First-principles data

Within transition-state theory on RPBE//r²SCAN+rVV10, the etch step (*N)2(*NH)SiCl + Cl2(g) → (*N)(*NH)SiCl2 + *NCl (Cl2 breaking the Si-N back bond (to *N)) on β-Si3N4(0001) surface with 6.0 NH2 groups and 6.0 NH groups per nm² (A_cell = 1.50 nm²) (remark: r2SCAN+rVV10 missed its lab check on barriers; a lower path may exist) is found to have a log10 of the rate of crossing the barrier in s⁻¹ (from the gas at 1 Torr, per free site, 25 °C) of -64.8, a log10 of the rate of crossing the barrier in s⁻¹ (from the gas at 1 Torr, per free site, 250 °C) of -36.3, a log10 of the rate of crossing the barrier in s⁻¹ (from the gas at 1 Torr, per free site, 600 °C) of -21.0 and a log10 of the rate constant of crossing the barrier in s⁻¹ (from the adsorbed state, 25 °C) of -55.4. The etch step (*Si)2(*SiI)SiI + HF(g) → (*Si)2(*SiI)SiF + HI(g) (HF replacing I) on Si(100)-(2×1), with one I on each dimer atom (1.18 nm² cell) was studied in transition-state theory on HSE06-D3(BJ)//r²SCAN+rVV10 (remark: r2SCAN+rVV10 missed its lab check on barriers; includes the strain of a crowded layer), where its log10 of the rate of crossing the barrier in s⁻¹ (from the gas at 1 Torr, per free site, 25 °C) equals -15.9, its log10 of the rate of crossing the barrier in s⁻¹ (from the gas at 1 Torr, per free site, 250 °C) equals -7.8, its log10 of the rate of crossing the barrier in s⁻¹ (from the gas at 1 Torr, per free site, 600 °C) equals -3.4, its log10 of the rate constant of crossing the barrier in s⁻¹ (from the adsorbed state, 25 °C) equals -10.4 and its log10 of the rate constant of crossing the barrier in s⁻¹ (from the adsorbed state, 250 °C) equals -1.1. Within transition-state theory on rev-vdW-DF2//r²SCAN+rVV10, the etch step (*O)3Si(OH) + H2O(g) → (*O)2Si(OH)2 + *OH (H2O breaking the Si-O back bond) on a-SiO2 (1.4 free OH nm⁻²) (initial d(Si-O) = 1.62, 1.63, 1.65, 1.66 Å at the reacting Si, 1.66 Å bond broken, cell area 1.45 nm²) (remark: r2SCAN+rVV10 missed its lab check on barriers; one patch of a glass that a learned potential made; one site of one small amorphous model; the surface is metastable, as it has a lower form) is found to have a log10 of the rate of crossing the barrier in s⁻¹ (from the gas at 1 Torr, per free site, 250 °C) of 2.1, a log10 of the rate of crossing the barrier in s⁻¹ (from the gas at 1 Torr, per free site, 600 °C) of 2.1, a log10 of the rate constant of crossing the barrier in s⁻¹ (from the adsorbed state, 25 °C) of 1.9, a log10 of the rate constant of crossing the barrier in s⁻¹ (from the adsorbed state, 250 °C) of 6.2 and a log10 of the rate constant of crossing the barrier in s⁻¹ (from the adsorbed state, 600 °C) of 8.5. Within transition-state theory on rev-vdW-DF2//r²SCAN+rVV10, the etch step (*Ge)3Ge(NH2) + HF(g) → (*Ge)2GeF(NH2) + *GeH (HF breaking the Ge-Ge back bond) on Ge(111), with one H on each top Ge atom (1.25 nm² cell) (remark: r2SCAN+rVV10 missed its lab check on barriers; a higher saddle may lie on the way; a lower path may exist) is found to have a log10 of the rate of crossing the barrier in s⁻¹ (from the gas at 1 Torr, per free site, 25 °C) of -23.3, a log10 of the rate of crossing the barrier in s⁻¹ (from the gas at 1 Torr, per free site, 250 °C) of -12.1, a log10 of the rate of crossing the barrier in s⁻¹ (from the gas at 1 Torr, per free site, 600 °C) of -6.0, a log10 of the rate constant of crossing the barrier in s⁻¹ (from the adsorbed state, 25 °C) of -23.1, a log10 of the rate constant of crossing the barrier in s⁻¹ (from the adsorbed state, 250 °C) of -7.6 and a log10 of the rate constant of crossing the barrier in s⁻¹ (from the adsorbed state, 600 °C) of 0.7. Within transition-state theory on rev-vdW-DF2//r²SCAN+rVV10, the etch step (*Ge)(*Si)(*SiH)GeH + HF(g) → (*Ge)(*SiH)GeHF + *SiH (HF breaking the Ge-Si back bond) on Si0.5Ge0.5(100)-(2×1):H (one H per dimer atom) (Ge site, starting neighbours H 1.54 Å, Si 2.40 Å, Si 2.46 Å, Ge 2.44 Å, the 2.40 Å bond breaks, 1.22 nm² surface cell) (remark: r2SCAN+rVV10 missed its lab check on barriers; one random arrangement of the alloy) is found to have a log10 of the rate of crossing the barrier in s⁻¹ (from the gas at 1 Torr, per free site, 25 °C) of -21.3, a log10 of the rate of crossing the barrier in s⁻¹ (from the gas at 1 Torr, per free site, 250 °C) of -10.7, a log10 of the rate of crossing the barrier in s⁻¹ (from the gas at 1 Torr, per free site, 600 °C) of -5.0, a log10 of the rate constant of crossing the barrier in s⁻¹ (from the adsorbed state, 25 °C) of -15.3 and a log10 of the rate constant of crossing the barrier in s⁻¹ (from the adsorbed state, 250 °C) of -3.7. Within transition-state theory on rev-vdW-DF2//r²SCAN+rVV10, the ligand transfer F* + SiH4 → H* + SiH3F, which hands H to a top Hf atom (originally bonded to 5 F and 3 O) on fluorinated m-HfO2(-111), F areal density 18.3 × 10¹⁴ cm⁻² (1.31 nm² slab cell) (remark: r2SCAN+rVV10 missed its lab check on barriers; the products lie above the transition state; the starting site has a lower form; the surface is metastable, as it has a lower form) is found to have a log10 of the rate of crossing the barrier in s⁻¹ (from the gas at 1 Torr, per free site, 150 °C) of -9.4, a log10 of the rate of crossing the barrier in s⁻¹ (from the gas at 1 Torr, per free site, 250 °C) of -7.2, a log10 of the rate of crossing the barrier in s⁻¹ (from the gas at 1 Torr, per free site, 350 °C) of -5.7, a log10 of the rate constant of crossing the barrier in s⁻¹ (from the adsorbed state, 150 °C) of -1.8 and a log10 of the rate constant of crossing the barrier in s⁻¹ (from the adsorbed state, 250 °C) of 0.6. The reaction C2H2(g) → C2H2* (addition to dangling bonds; one C atom bonds to the bare site) at a bare C atom on otherwise H-covered diamond(110) (an adjacent carbon terminated by hydrogen, lateral cell area 1.07 nm²) was studied in transition-state theory on HSE06-D3(BJ)//r²SCAN+rVV10 (remark: r2SCAN+rVV10 missed its lab check on barriers), where its log10 of the rate of crossing the barrier in s⁻¹ (from the gas at 1 Torr, per free site, 700 °C) equals 0.9, its log10 of the rate of crossing the barrier in s⁻¹ (from the gas at 1 Torr, per free site, 900 °C) equals 1.3 and its log10 of the rate of crossing the barrier in s⁻¹ (from the gas at 1 Torr, per free site, 1100 °C) equals 1.6.